Computed values

Within r²SCAN, AsGe2N39Si18Zn20 [P1] is found to have an electronic permittivity by r2SCAN of 5.05.

Within r²SCAN, AgNb3O28ReY11 [P1] is found to have an electronic permittivity by r2SCAN of 4.62.

Cd2MgS4Zn [I-4] was studied in r²SCAN, where its electronic permittivity by r2SCAN equals 4.97.

Within r²SCAN, silicon diiodide [Pnma] is found to have an electronic permittivity by r2SCAN of 4.68.

IrSnTa [P4_2/mmc] was studied in r²SCAN, where its electronic permittivity by r2SCAN equals 17.03.

AlBe3CuO5 [R3m] was studied in r²SCAN, where its electronic permittivity by r2SCAN equals 4.19.

Al2BeP4Si [I-42m] was studied in r²SCAN, where its electronic permittivity by r2SCAN equals 7.98.

Cs3SnTe3 [C2/c] was studied in r²SCAN, where its electronic permittivity by r2SCAN equals 4.87.

Cu12Ge5PbS24Zn6 [C2] was studied in r²SCAN, where its electronic permittivity by r2SCAN equals 9.55.

Within r²SCAN, Be3SSe2 [Imm2] is found to have an electronic permittivity by r2SCAN of 5.39.

Within r²SCAN, O12SnV4 [P-1] is found to have an electronic permittivity by r2SCAN of 5.34.

AgCsHfSe3 [P2_1/m] was studied in r²SCAN, where its electronic permittivity by r2SCAN equals 6.42.

Within r²SCAN, BaAu2O4 [I41/a] is found to have an electronic permittivity by r2SCAN of 5.84.

Cs5PtRbTe2 [Pnma] was studied in r²SCAN, where its electronic permittivity by r2SCAN equals 4.32.

Within r²SCAN, Al2PdSe3 [Cc] is found to have an electronic permittivity by r2SCAN of 8.71.

disodium ditungstate [Cmc2_1] was studied in r²SCAN, where its electronic permittivity by r2SCAN equals 4.30.

Within r²SCAN, digallium trisulfide [Cmc2_1] is found to have an electronic permittivity by r2SCAN of 5.61. Experiment gives Ga2S3 (γ, F-43m) an electronic permittivity of 5.8 (298 K, infrared reflectivity).

NiAs-type magnesium selenide [P6_3/mmc] was studied in r²SCAN, where its electronic permittivity by r2SCAN equals 5.86. Experimentally, MgSe (rock salt, Fm-3m) has an electronic permittivity of 5.9.

Within r²SCAN, Cu4In3S16ScSi4 [P-4] is found to have an electronic permittivity by r2SCAN of 6.20.

Cd2ClPSZn [Cc] was studied in r²SCAN, where its electronic permittivity by r2SCAN equals 5.51.

ZrOsIrAl [F-43m] was studied in r²SCAN, where its electronic permittivity by r2SCAN equals 30.59.

Within r²SCAN, aluminium orthovanadate [P3_121] is found to have an electronic permittivity by r2SCAN of 2.92.

B3FN2O [P2_1/c] was studied in r²SCAN, where its electronic permittivity by r2SCAN equals 2.89.

V2W2O11 [C2/m] was studied in r²SCAN, where its electronic permittivity by r2SCAN equals 5.64.